{"compound": "SiCl4 adsorbed on Si-terminated tetragonal MoSi2(112) precovered with 5.6 I per nm²", "system": "1.24 nm² cell", "method": "rev-vdW-DF2", "remark": "the surface itself rearranges", "Bader net charge Q_ads [e]": -0.02, "work function change upon adsorption, ΔΦ [eV]": -0.01, "ω_max of the adsorbate (harmonic) [1/cm]": 593}
{"compound": "interstitial H in amorphous In-Al oxide (In:Al = 2:1)", "system": "charge -1, with H bonded to In at 1.78 Å, Al at 2.02 Å, In at 2.23 Å, and 2.26 Å from the nearest O", "method": "r2SCAN meta-GGA", "remark": "a learned potential made the glass; this method's wavenumbers just missed their lab check", "highest harmonic vibrational frequency of H [1/cm]": 1667, "q_Bader(H) [e]": -0.52}
{"compound": "aqueous conversion of [Pt(C2H6NO)(H2O)2]⁺ (square planar, singlet, ligand bound by 1 alcohol O and 1 amine N) to [Pt(C2H7NO)(OH)(H2O)]⁺ (square planar, singlet, ligand bound by 1 alcohol OH and 1 amine N, protonated at coordinated alcohol O)", "system": "balanced by liquid water; ligand, in any protonation state: ethanolamine", "method": "LC-ωPBE-D3(BJ)/SMD//B3LYP-D4 with no outer waters", "remark": "not checked against measurements", "standard Gibbs energy difference (products − reactants) at 25 °C [kJ/mol]": 2.5}
{"compound": "the reaction Ni(CH2CHCH2)* + O* → Ni(CH2CHCH)* + OH* on Ni(111)", "method": "RPBE//rev-vdW-DF2", "remark": "this method puts whole depositions too far uphill", "surface reaction energy ΔE, each adsorbate in its own cell [eV]": 0.84}
{"compound": "Ir(C2H4)2(acac) adsorbed on Ir(211) precovered with 1.6 acac per nm²", "system": "1.82 nm² cell, acac: acetylacetonate", "method": "rev-vdW-DF2", "remark": "the layer has a lower arrangement that the search missed; the search may have missed a lower arrangement of the layer", "Bader net charge Q_ads [e]": 0.14, "work function change upon adsorption, ΔΦ [eV]": -0.29, "ω_max of the adsorbate (harmonic) [1/cm]": 3161}
{"compound": "hydroxylated wurtzite ZnO(0001) (5.6 bridging OH per nm²) with adsorbed B2H6", "system": "adsorbed without dissociation, 0.92/nm²", "method": "HSE06-D3//r²SCAN+rVV10", "remark": "not checked against measurements; the slab has an unscreened polarization field; at best metastable, as a reacted form is lower in r2SCAN+rVV10", "energy of adsorption, negative when adsorption is favorable [eV]": -0.40}
{"compound": "single K atom on freestanding 1H-WS2 monolayer with an S divacancy formed by removing the top and bottom S atoms of one column", "system": "at the relaxed adatom position", "method": "r²SCAN+rVV10", "shortest K-S distance [Å]": 3.49}
{"compound": "polar orthorhombic (Pca21) Hf0.5Zr0.5O2 with Sc on 3.12% of the cation sites and F on 1.56% of the anion sites", "system": "zero stress, single Zr16Hf15ScO63F SQS, lowest-energy unconstrained switching path found, 32 f.u. reversed", "method": "HSE06 on r²SCAN+rVV10 geometries", "remark": "not checked against measurements", "polarization reversal barrier [meV per formula unit]": 65.7}
{"compound": "amorphous indium-gallium oxide (2:1 In:Ga)", "system": "In atom (bonded to 4 O and 1 H; to 5 O without the defect; 1.84 Å from the defect) at an O vacancy holding one H (charge +1; as H on metal; the missing O was bonded to 2 In and 1 Ga; nearest metals In at 1.9 Å, Ga at 2.0 Å, In at 2.5 Å, In at 3.4 Å and In at 3.4 Å)", "method": "LAK on r²SCAN geometries", "remark": "such values missed their lab check, which had only other elements; a learned potential made the glass", "¹¹⁵In NQCC (C_Q) [MHz]": -281}
{"compound": "hexagonal MoC", "space_group": "P-6m2", "system": "Zr on the Mo site", "method": "PBEsol on r²SCAN geometries", "remark": "not checked against measurements", "dissolution energy of Zr with elemental bulk Zr and Mo as reference states [eV]": 0.90}
{"compound": "amorphous indium-gallium oxide (1:1 In:Ga)", "system": "O atom (bonded to 2 In and 1 Ga; 3.80 Å from the defect) at an O vacancy (charge 0; the missing O was bonded to 2 In and 2 Ga; nearest metals Ga at 1.3 Å, In at 1.9 Å, In at 2.2 Å, Ga at 2.6 Å and Ga at 3.6 Å)", "method": "r2SCAN meta-GGA", "remark": "not checked against measurements; a learned potential made the glass; with the core hole its sign may differ", "O 1s binding energy shift in the initial-state approximation, relative to the O mean in the pristine film [eV]": -0.81, "O 1s BE shift (initial state only, same atom, defective minus pristine) [eV]": -0.07}
{"compound": "amorphous In-Ga oxide (In:Ga = 1:5)", "system": "Ga atom (bonded to 4 O at 1.80 to 1.90 Å), defect-free, quenched sample 7", "method": "r2SCAN meta-GGA", "remark": "such values missed their lab check; a learned potential made the glass", "⁷¹Ga quadrupole coupling constant (C_Q) [MHz]": -19.1, "EFG asymmetry parameter η": 0.74}
{"compound": "cubic BN", "space_group": "F-43m", "system": "defect pair of C on the N site and a vacancy on the B sublattice, charge 0, spin 1, about C3v symmetry, nucleus: B with 4 N at 1.53 to 1.58 Å, 1.53 Å from the atom with the most spin, mean of 6 alike", "method": "HSE06 hybrid DFT", "Voronoi atomic spin population ρ [electrons]": -0.004, "s contribution to the site's PAW-sphere spin magnetisation [electrons]": -0.003, "Np↑ − Np↓ in the atom's PAW sphere [electrons]": -0.009}
{"compound": "7.6×10²⁰ cm⁻³ Tl-doped SiC (polytype 3C, F-43m, C-site dopant fraction 1.56%)", "system": "regularly spaced neutral dopants, constrained to the pristine r2SCAN cell, no SO coupling", "method": "LAK on r²SCAN geometries", "remark": "not checked against measurements", "M_tot per dopant [Bohr magnetons]": 1.01, "local magnetic moment of Tl [Bohr magnetons]": 0.24, "local magnetic moment on the neighbors of Tl [Bohr magnetons]": 0.18}
{"compound": "polar orthorhombic (Pca21) ZrO2 with Y on 6.25% of the cation sites and H on 3.12% of the anion sites", "system": "stress-free, one quasi-random Zr30Y2O62H2 cell", "method": "DFT-LDA", "⟨ε^S⟩, static relative permittivity": 24.3, "ε11^S (static, a = long axis)": 20.7, "ε22(0), electronic plus ionic, at fixed strain": 25.8, "κ along the polar axis c (static, fixed strain)": 26.3}
{"compound": "initially clean TiN(100) after adsorption of 8.4 I atoms per nm²", "system": "reaction I(g) → I(surface), surface area of 0.71 nm² per cell", "method": "RPBE//r²SCAN+rVV10", "remark": "not checked against measurements", "avg. reaction energy, zero to current coverage [eV]": -1.57}
{"compound": "cubic Y2O3", "space_group": "Ia-3", "system": "Ge on Y's site next to interstitial O, charge +1, C1 symmetry, local vibrational mode: the only one found about its light atoms, mainly a stretch of O-O", "method": "r2SCAN meta-GGA", "remark": "its lab check passed, but had no case like this", "vibrational frequency in the harmonic approximation [1/cm]": 897, "¹⁸O-labelled mode wavenumber in the harmonic approximation (label replacing the ¹⁶O of the defect) [1/cm]": 873, "ω_harm (¹⁶O → ¹⁸O at an O 1.47 Å from the defect O) [1/cm]": 870}
{"compound": "amorphous In3GaZn2O8 with an amorphous HfO2 overlayer", "system": "O atom (bonded to 1 Zn at 1.98 Å, 1 Hf at 2.01 Å and 1 In at 2.11 Å; 6.5 Å from the defect's centre; 0.7 Å into the amorphous In3GaZn2O8 from the interface) at an O vacancy with added 2 H (charge +4; 0.3 Å into the amorphous In3GaZn2O8 from the interface) in a stack", "method": "HSE06 ΔSCF", "remark": "atoms' shifts narrowly missed their lab check; one small model of the interface; includes a wider rearrangement of the stack; the passivant doesn't stay bonded at the defect", "ΔEB(O 1s) relative to the same atom in the defect-free system [eV]": 0.72}
{"compound": "orthorhombic IrSi", "space_group": "Pnma", "system": "MnP prototype, b < a < c setting, [010] tensile loading, other stresses relaxed to zero", "method": "r2SCAN meta-GGA", "σ_true (tension, ε = 15%) [GPa]": 12.0}
{"compound": "cubic Au", "space_group": "Fm-3m", "system": "Ti diffusion by exchange with a vacancy, on the Au sublattice, in a pair with one Au vacancy", "method": "optB86b-vdW on r²SCAN geometries", "remark": "not checked against measurements; sensitive to the numerical settings", "highest saddle-point energy for solute jumps, relative to the most stable solute–vacancy pair [eV]": 1.22}
{"compound": "amorphous indium-zinc oxide (2:1 In:Zn)", "system": "Zn atom (bonded to 4 O; 2.51 Å from the defect) at two interstitial H from a split H2 (charge 0; as one H on metal and a hydroxyl; the metals nearest to either H are Zn at 1.8 Å, In at 2.0 Å, Zn at 2.5 Å, In at 2.6 Å and In at 2.6 Å)", "method": "LAK on r²SCAN geometries", "remark": "such values missed their lab check; a learned potential made the glass", "C_Q(⁶⁷Zn) [MHz]": 29.9}
{"compound": "hydroxylated (-111) surface of monoclinic HfO2 with 2.3 terminal OH/nm² and 2.3 bridging OH/nm²", "system": "band of the bend of CH bonded to two C and Ru (mixed with the C-C stretch of CH bonded to two C and Ru; the 2nd highest in wavenumber of 4 such; 2 modes per cell) at the reacting site after the step O-H* + Ru(EtCp)(dmpd) → O-Ru(EtCp)* + Hdmpd (dmpd = 2,4-dimethylpentadienyl), in-plane cell area of 1.3 nm²", "method": "r²SCAN+rVV10", "remark": "such values missed their lab check in r2SCAN+rVV10; the product may have lower forms", "ν̃_harm of the band's lowest-wavenumber component [1/cm]": 1215, "harmonic wavenumber of the highest mode in the band [1/cm]": 1232}
{"compound": "gaseous Ca(O2CH)2", "system": "name: bis(formato)calcium", "method": "binary-encounter-Bethe (BEB) theory on G0W0 levels//ωB97X-D3(BJ)", "remark": "not checked against measurements", "electron energy E_max at peak ionization cross section [eV]": 88}
{"compound": "polar o-Hf0.5Zr0.5O2 with 6.25% of the cations replaced by Er and 1.56% of the O sites left vacant as compensation", "system": "(001)-oriented film at +2% epitaxial strain, biaxial, one Hf15Zr15Er2O63 special quasirandom structure, uniform switching through the Pbcm phase, oxygen ions passing through the cation planes", "method": "r²SCAN+rVV10", "average displacement of the anions with respect to the cations [Å]": 0.732, "effective charge of an anion over its travel [e]": -2.08}
{"compound": "2H-MoTe2 (P63/mmc) with a substitutional N_Te density of 5.4×10²⁰ cm⁻³ (2.08% of the Te sublattice)", "system": "ordered uncharged dopants in a bulk layered crystal, r2SCAN+rVV10-optimized lattice of the undoped material, spin-orbit effects ignored", "method": "LAK on r²SCAN+rVV10 geometries", "remark": "not checked against measurements; its carriers are neither clearly free nor bound", "doping-induced shift of the lowest level of the split conduction band edge (minority spin) [eV]": 0.040, "minority-spin spectral weight of the lowest CBM sublevel [%]": 56, "dopant-induced shift ΔE of the second-lowest sublevel of the minority-spin conduction-band edge [eV]": 0.150, "share of the conduction-band-edge spectral weight in its second-lowest split component (minority spin) [%]": 27}
{"compound": "aqueous cleavage of the Si-Si bond of SiF3-SiH2PH2 (a cluster model of phosphorus-doped silicon) by F⁻", "system": "3 additional explicit water molecules, 1 M etchant, associative mechanism", "method": "LC-ωPBE-D3(BJ)/SMD//B3LYP-D4", "remark": "this method missed its lab check", "free energy of intermediate 1 (adduct) at 25 °C with respect to the separated reactants [kJ/mol]": -17.0, "Gibbs free energy change ΔG on going from the separated reactants to the second TS (Si–O bond formation) at 25 °C [kJ/mol]": 2.4, "Gibbs free energy of the second intermediate (adduct) relative to the separated reactants at 25 °C [kJ/mol]": -0.9, "Gibbs energy of the third transition state relative to the separated reactants (Si-Si breaks and 2 H transfers, 25 °C) [kJ/mol]": 67.9, "product-complex free energy at 25 °C, referenced to the free reactants [kJ/mol]": -119.8}
{"compound": "Al2O3/Al0.25Ga0.75N(0001)", "system": "Ga atom (bonded to 3 N at 1.93 to 1.95 Å and 1 O at 1.94 Å; bonded to the added O; 1.6 Å into the Al0.25Ga0.75N from the interface at the N face (000-1) of Al0.25Ga0.75N) at an N dangling bond (backed by two Ga and one Al) with O in place of the N (charge 0; 1.2 Å into the Al0.25Ga0.75N from the interface at the N face (000-1) of Al0.25Ga0.75N) in a stack", "method": "PBEsol ΔSCF on HSE06 geometries", "remark": "atoms' shifts narrowly missed their lab check; one small model of the interface; the glass has partly ordered", "Ga 2p core-level shift relative to the mean binding energy inside defect-free Al0.25Ga0.75N [eV]": 0.32, "initial-state component of the Ga 2p binding-energy shift, referenced to the average peak position inside the pristine Al0.25Ga0.75N [eV]": 0.14, "Ga 2p CLS, final-state term (zero at the mean line inside defect-free Al0.25Ga0.75N) [eV]": 0.18}
{"compound": "single-layer H-MoTe2 atop a polar single layer of α-In2Se3-structured Ga2S3", "system": "1×1 on 1×1 cells, the polar layer strained to fit, the polar layer's dipole towards H-MoTe2, which lies on its fourfold side", "method": "optB86b-vdW", "remark": "not checked against measurements; sensitive to the choice of valence shells", "layer-layer binding energy [meV Å⁻²]": 22.19, "vdW gap d_vdW (atomic plane to atomic plane) [Å]": 3.300}
{"compound": "orthorhombic NiSi", "space_group": "Pnma", "system": "randomly distributed substitutional Ag on Ni sites, defect-to-lattice-site ratio 3.1:100, corresponding to 6% of the nickel positions", "method": "LDA on PBEsol geometries", "electronic density of states at the Fermi energy, N(EF) [states/(eV atom)]": 0.29}
{"compound": "the reaction Ru(Me-amd)2(CO)2* + O* → Ru(Me-amd)2(CO)* + CO2* on Ru(0001) precovered with 5.0 O per nm²", "system": "1.59 nm² cell, Me-amd: N,N'-dimethylacetamidinate", "method": "RPBE//rev-vdW-DF2", "remark": "the barrier may be far too high, as the path may not begin at the reactant's lowest pose; a lower path, on which other bonds change too, may exist; the barrier may be too low, as DFT didn't follow the whole path; DFT didn't follow the whole path", "reaction barrier referenced to the separately adsorbed reactants [eV]": 2.06}
{"compound": "Ru(chd)(CO) adsorbed on Al/Ru-terminated RuAl(110)", "system": "chd: 1,3-cyclohexadiene", "method": "RPBE//rev-vdW-DF2", "remark": "the same calculation in rev-vdW-DF2 missed its lab check", "E_form using solid Ru and CH4, H2O and H2 gases as references [eV]": 8.55}
{"compound": "2×1-reconstructed (100) face of silicon with one hydrogen atom chemisorbed on every dimer atom", "system": "band of the wag of CH2 bonded to C and Si (mixed with the rock of CH3 bonded to C; one mode per cell) at the reacting site after the step Si-H* + Si(nPr)Cl3 → Si-Si(nPr)Cl2* + HCl, in-plane cell area of 1.2 nm²", "method": "r²SCAN+rVV10", "remark": "not checked against measurements; the product may have lower forms", "infrared intensity per cell for polarization perpendicular to the surface [km/mol]": 0.5}